pristine TiN(100), intact adsorbed CH2F2, θ = 0.86 nm⁻² / r2SCAN on r2SCAN+rVV10 geometries / Φ (with adsorbate) 2.15 eV
In-Ga-Zn oxide (amorphous, 4:1:1 metal atomic ratio), In atom (bonded to 5 O; to 6 O without the defect; 2.49 Å from the defect) at an O vacancy (charge +2; the missing O was bonded to 2 In, 1 Ga and 1 Zn; nearest metals Zn at 2.2 Å, Ga at 2.3 Å, In at 2.5 Å, In at 2.5 Å and Ga at 3.2 Å) / r²SCAN (remark: not checked against measurements; a learned potential made the glass; includes a lasting rearrangement of the glass; without the cell's charged background, about 0.2 eV higher per unit of positive charge; with the core hole its sign may differ) / In 1s binding energy shift without final-state effects, relative to the In average in the defect-free film 0.29 eV / In 1s binding energy shift without final-state effects, relative to the same atom in the absence of the defect 0.23 eV
reaction Al(N(CH3)2)2(Cp)* → Al(N(CH3)2)2* + (Cp)* on Al/Cu-terminated θ-CuAl2(101) / RPBE//rev-vdW-DF2 (remark: the saddle has no imaginary mode on a rigid slab) / energy of the activated complex relative to the reactant in the gas phase -0.19 eV
MgZnO2 (Pmc21) with Sb on 6.25% of the Zn sites (1.3×10²¹ cm⁻³), ordered alloy, periodic array of neutral dopants, at the undoped r2SCAN lattice, site symmetry m, no spin-orbit coupling / HSE06 on r2SCAN geometries (remark: not checked against measurements; another form is close in energy, and other methods may prefer it) / rigid-band Fermi level above the CBM of the pristine host at the same electron density 1.103 eV / rigid-band DOS at E_F of the host at the same n-type carrier concentration 2.2e+21 per eV per cm³
tBuOH adsorbed on bare monoclinic ZrO2(-111), non-dissociative adsorption, θ = 0.75 nm⁻² / r2SCAN+rVV10 (remark: at best metastable, as a reacted form is lower in r2SCAN+rVV10) / shortest O-Zr bond length between adsorbate and surface 2.24 Å / shortest H···O hydrogen-bond distance in O-H···O, adsorbate as donor 1.54 Å / maximum adsorption-induced O–H bond length change 0.070 Å / maximum adsorption-induced C–O bond length change 0.015 Å
CF3C(O)CCOH adsorbed on Rh(100) / rev-vdW-DF2 (remark: this method missed its lab check on binding energies) / free energy of adsorption with harmonic vibrational contributions at 200 °C and 10 Pa -2.98 eV / free energy of adsorption with harmonic vibrational contributions at 300 °C and 10 Pa -2.65 eV / free energy of adsorption with harmonic vibrational contributions at 400 °C and 10 Pa -2.33 eV
TaN (Fm-3m), free-standing 3.08 nm thick (100) film, 14 atomic layers / RPBE on rescaled r2SCAN geometries (remark: partly reconstructed from the ideal cut) / electronic density of states at the Fermi energy, N(E_F) 0.424 states/(eV atom)
cyclo[CH2CH2CH2CH2CH] adsorbed on an Al/Cu-terminated η2-CuAl(001) slab (axes b < c < a) / rev-vdW-DF2 / minimum adsorbate–surface C–Al distance 2.02 Å / longest C-C bond length in the adsorbate 1.55 Å
cubic Pt (platinum) (Fm-3m), kink in the close-packed A ledge with a square microfacet on the (111) surface plane, derived from the unreconstructed high-index (9 7 13) face with one kink every 6.9 Å and 9.3 Å wide terraces / PBEsol / E_kink(unrelaxed) − E_kink(relaxed) 114 meV / number of extra broken bonds per kink relative to the straight step (3.32 Å cutoff) 1
clean 2×1-reconstructed Si(001) surface, band of the wag of BH2 bonded to Si and Sn (one mode per cell) at the reacting site after the step BH3(g) → BH2* + H* (at the two atoms of one dimer (bare Si and bare Sn)), cell covering 2.4 square nanometres / r2SCAN+rVV10 (remark: the product may have lower forms) / harm. freq. 745 cm⁻¹ / harmonic frequency of the deuterated isotopologue (D replacing H) 600 cm⁻¹
3C-SiC (F-43m), interstitial N, charge +1, 2 unpaired electrons, no free-carrier scattering, 1e20 defects/cm³ / r2SCAN + T-matrix and Boltzmann transport (remark: this method missed its lab check on dopants that give free carriers; the defect's scattering is probably a little low; leaves out scattering by the defect's spin or reorientation; may not be converged in the phonon mesh) / lattice thermal conductivity suppression (1 − κ_L/κ_L,0) at 300 K 46 % / defect contribution to the thermal resistivity at 300 K 1.7 m K/kW
the reaction AlH3(N(CH3)3)* → AlH3* + N(CH3)3* on Al-terminated RuAl(100) precovered with 5.6 Cl per nm², 1.07 nm² cell / harmonic transition-state theory on r2SCAN+rVV10//rev-vdW-DF2 (remark: the same calculation in rev-vdW-DF2 missed its lab check on clean surfaces' barriers; the search may have missed a lower arrangement of the layer; no saddle, and the path may rise further; may be too fast, as any rise to the separated fragments isn't counted) / log10 of the forward rate coefficient in s⁻¹ at 200 °C -0.7 / log10 of the forward rate coefficient in s⁻¹ at 300 °C 1.9 / log10 of the forward rate coefficient in s⁻¹ at 400 °C 3.8 / common logarithm of the reaction probability per surface collision from the gas phase at 300 °C, layer blocking not included 0.0
Ba-substituted Pbca Hf0.5Zr0.5O2 (antipolar orthorhombic), Ba/(all cations) = 6.25%, compensating O vacancy site fraction = 3.12%, in-plane cell vectors of the polar phase's (001) plane scaled by -2% biaxial strain, own orientation of lowest energy, one special quasi-random Hf15Zr15Ba2O62 cell / r2SCAN+rVV10 (remark: not checked against measurements) / pseudocubic lattice parameter, shortest axis 4.934 Å / intermediate pseudocubic lattice parameter 5.191 Å / longest edge of the pseudocubic cell 5.296 Å
the reaction cyclo[CCHCHCHCH]* → cyclo[CCCHCHCH]* + H* on Al-terminated Ni2Al3(10-11) / rev-vdW-DF2 (remark: the barrier may be far too high, as the path may not begin at the reactant's lowest pose) / C–H distance in the transition state, breaking bond 1.65 Å / absolute value of the transition-state imaginary frequency, frozen slab 1038 cm⁻¹ / q_ads(TS), net Bader charge -2.62 e / ZPE correction to the forward barrier -0.17 eV
InN(0001)-(2×2):H with N adatoms, reaction NH2(g) + H* → NH3(g) (abstraction by a radical) at a surface N adatom, cell cross-section 1.30 nm² parallel to the surface / HSE06-D3(BJ)//r2SCAN+rVV10 (remark: not checked against measurements; the surface has already gained unpaired spins) / reactant adsorption energy (negative if bound) -1.35 eV
wurtzite GaN (P63mc), F on N's site next to S on N's site, in its lowest form at each charge / DD-r2SCAN (remark: the pair may not be bound; not checked against measurements) / relaxation volume at charge +3, Fermi level at the top of the valence band 20.0 Å^3 / relaxation volume in charge state +3 with the Fermi level at the conduction band minimum 38.1 Å^3 / biaxial strain coefficient of the formation energy ((001) plane, tensile strain positive) in charge state +3, Fermi energy at the valence-band maximum -505 meV/% / minimum ∂E_form/∂ε over orientations, uniaxial tension along [100] with lateral relaxation, charge state +3, Fermi level at E_v -172 meV/% / maximum strain derivative of the defect formation energy over orientations, uniaxial tension along [100], charge state +3, Fermi level at the VBM -169 meV/%